DFT results

VZn3(110) (space group Pm-3m) | r2SCAN meta-GGA | surface energy: 2.04 J/m2
CoB2O4 (space group Imm2) | r2SCAN meta-GGA | density: 4.11 g/cm³ | cohesive energy: 6.22 eV/atom
Rb3CoF6 (space group Fm-3m), NM calculation | r2SCAN+U | energy of formation: -2.71 eV/atom
Sr2CrOsO6 (space group I4/m) | DFT (PBE) | density: 7.08 g/cm³ | energy above competing phases: 83 meV/atom | cohesive energy: 5.56 eV/atom
MgBe2P2 (space group P-3m1) | r2SCAN+rVV10 | net moment: 0.00 μB/atom
LiNiO2 (space group Cc) | r2SCAN meta-GGA (remark: the magnetic order is undecided) | largest atomic moment: 0.83 μB | magnetisation: 0.35 T | lead of parallel spins over the best other order: 1 meV per magnetic atom
YbAu (space group Pnma) | r2SCAN meta-GGA | density: 12.82 g/cm³ | energy above competing phases: -45 meV/atom | cohesive energy: 3.67 eV/atom | states at Fermi level: 0.79 per eV per atom
Ca2RuH4 (space group P42/mnm) | r2SCANh | computed band gap: 1.84 eV
Ho3Au4 (space group R-3) | DFT (PBE) | bulk modulus: 91 GPa
Na2LiAlF6 (space group Fm-3m) | DFT (PBE) | energy of formation: -3.13 eV/atom
Rb2AgAuC4 (space group I4/mmm) | r2SCAN meta-GGA | density: 4.11 g/cm³ | energy above competing phases: 343 meV/atom | cohesive energy: 4.55 eV/atom
NaMg2InTe4 (space group Pmn21) | r2SCAN+rVV10 | density: 4.07 g/cm³ | cohesive energy: 3.03 eV/atom
LiMg4GaO6 (space group C2/m) | HSE06 hybrid DFT | computed least direct gap: 6.20 eV | density: 4.12 g/cm³
Ba2MnTcO6 (space group P63mc) | r2SCAN meta-GGA | net moment: 0.00 μB/atom
Co3Be2P (space group P-3m1) | DFT (PBE) | energy of formation: -0.49 eV/atom
CaGdZr3N5 (space group R3m) | r2SCAN meta-GGA | volume: 13.1 Å³/atom
K3LuF6 (space group P21/c) | r2SCAN meta-GGA | net moment: 0.00 μB/atom
Li4CrMn2P3 (space group P21/m) | r2SCAN meta-GGA | largest atomic moment: 3.84 μB | magnetisation: 0.00 T | lead of parallel spins over the best other order: -496 meV per magnetic atom
Cs3Cu3P2 (space group R-3m) | r2SCAN meta-GGA | volume: 28.9 Å³/atom
MnCuSb (space group P4/nmm) | DFT (PBE) | energy of formation: 0.03 eV/atom
TaVI6 (space group P-31m) | r2SCAN+rVV10 | volume: 35.7 Å³/atom
BaTa2O6 (space group Amm2) | r2SCAN meta-GGA | net moment: 0.00 μB/atom
KHPO3F (space group P21/c) | an optimally tuned hybrid (PBE-based) | computed excess of the least direct gap over the band gap, by the optimally tuned hybrid: 0.09 eV | tuned share of exact exchange at short range: 38.8 % | spread of the Wannier function that it's tuned on: 1.02 Å²
Mg2Rh2Zn3Pb (space group P63/mmc), no spin | r2SCAN meta-GGA | bulk modulus: 78 GPa
HgFe2VO6 (space group P-1) | r2SCAN+U | largest atomic moment: 3.88 μB | magnetisation: 0.00 T | lead of parallel spins over the best other order: -124 meV per magnetic atom
NiIr5Cu4 (space group P4/n) | DFT (PBE) | energy of formation: 0.06 eV/atom
LiMn4GaSe6 (space group P63) | r2SCAN meta-GGA | net moment: 0.00 μB/atom
InAlCl4 (space group Pnna) | r2SCAN+rVV10 | density: 2.77 g/cm³ | cohesive energy: 3.55 eV/atom
LaMoO4Cl (space group Pc), start: HSE06 | GW (G0W0 from HSE06) | computed band gap: 5.67 eV
LaPt3Ga2 (space group P6/mmm) | r2SCAN meta-GGA | density: 13.06 g/cm³ | energy above competing phases: -9 meV/atom | cohesive energy: 5.45 eV/atom | states at Fermi level: 0.31 per eV per atom
Rb2CrH4 (space group P4/mmm) | r2SCAN meta-GGA | largest atomic moment: 2.64 μB | magnetisation: 0.00 T | lead of parallel spins over the best other order: -29 meV per magnetic atom
VNiB (space group Pnma) | DFT (PBE) | net moment: 0.00 μB/atom